DFT results

USn (R-3m), +0.8% uniaxial strain along [0001] | PBEsol+SOC | net spin moment: 0.9 μ_B/atom
AlB6N7 (R3) | r²SCAN | electron band mass: 0.80 m_e
KSbI4 (C2/m, monoclinic) | r2SCAN+D3(BJ) | E_form: -1.0 eV/atom
MnPd4Ag (P-1, triclinic) | HSE12s | calculated bandgap: 0.0 eV